Calculated properties

cubic MgInBi(110) surface (F4̄3m), 9.9 Å film | GGA-PBEsol | workfunction 3.9 eV
monoclinic MgZnSe₂ (Cm), Oᵢ⁰ defect, 24-atom cell, from the pure elements | r²SCAN | formation energy E_f -0.6 eV
monoclinic TaNbO₅ (P2₁/m), N_O defect (next to 3 Nb), 10% N | r²SCAN | total magnetic moment per cell 1 μB
monoclinic Ag₃In (C2/m), V_Ag⁰ defect (site 1 of 3), 32-atom cell | GGA-PBEsol | DOS near E_F (about ±0.4 eV) 0.319 states/eV per atom
tetragonal Ir₄Al (I4/m) | SevenNet-l3i5 (machine-learned potential) (remark: without LO-TO splitting) | highest-frequency Γ mode without LO–TO splitting 266 cm^-1
Hf2TaS3Se3 (R3) | rVV10 | minimum optical phonon frequency ω_min at the Γ point (imaginary modes negative) 57.51 cm^-1
ScBr3, Se substituting for Br in a sheet, 4.17% Se | sX-LDA | theoretical E_LUMO − E_HOMO 1.702 eV | total magnetic moment per cell 1 μB | largest single-site spin moment (m_max) 0.584 μB
orthorhombic SrAg₂InGa (Imm2), Ag_In⁰ defect, 25-atom cell, from the pure elements | r²SCAN | formation energy E_f 0.7 eV
Hf2CSb (R-3m), N substituting for C, 1 in 7 | BEEF-vdW (remark: doubtful: it includes the strain energy of another functional's geometry) | substitutional energy -0.8 eV
trigonal Pt₅S₅Se₃Te₂ (P3m1) | r²SCAN+D3(BJ) | DOS near E_F (about ±0.4 eV) 0.252 states/eV per atom
monoclinic CaMgY₂O₈ (Cm) | MACE-MPA-0 (machine-learned potential) | ΔE_f -2.5 eV per atom
UCu2As2 (P-3m1) | GGA-PBEsol | magnetization M 0.4 μ_B/atom